Simulation summary

We ran HSE on Cu on the Zn site neighboring N on the O site in zinc(II) oxide (ZnO) (charge +2, spin 1, about Cs symmetry, nucleus: Cu with 2 O at 1.85 Å and 1 N at 1.87 Å, part of the defect, 1.87 Å from the atom with the most spin) (remark: transition-metal guests' couplings missed their lab check; much of the isotropic part may be the PAW potential's error; the orbital term is left out, and may be large) and found that its ⁶³Cu principal hyperfine coupling constant (smallest in magnitude) is -97.9 MHz, its ⁶³Cu principal hyperfine coupling constant (intermediate in magnitude) is -173 MHz, its largest-magnitude principal value of the ⁶³Cu hyperfine tensor is -471 MHz and its core spin-polarization contribution to A_iso(⁶³Cu) is -77.7 MHz.

When Cu on Hf's site in monoclinic HfO2 (space group P21/c) (charge +1, spin 1, about C1 symmetry, nucleus: Cu with 4 O at 1.80 to 1.84 Å, part of the defect, 1.84 Å from the atom with the most spin) is calculated with HSE (remark: transition-metal guests' couplings missed their lab check; a lower, rearranged state exists; the ground state is unsure), the ⁶³Cu principal hyperfine coupling constant (smallest in magnitude) is -31.1 MHz, the ⁶³Cu principal hyperfine coupling constant (intermediate in magnitude) is -50.7 MHz, the largest-magnitude principal value of the ⁶³Cu hyperfine tensor is -65.1 MHz and the core spin-polarization contribution to A_iso(⁶³Cu) is -1.74 MHz.